At the BEEF-vdW level, a thin (100)-oriented layer of SrPt2ZnGe (thickness: approx. 9 Å, indexing: ordered cell, substitution: Pd for outermost Pt) (remark: doubtful) shows a density of states within about 0.2 eV of the Fermi level of 0.493 states/eV per atom. At the optB88-vdW level, the tetragonal SrCa2Zn3(110) surface (P4/mmm, tetragonal) (10.4-Å-thick slab) shows a density of states within about 0.2 eV of the Fermi level of 0.899 states/eV per atom.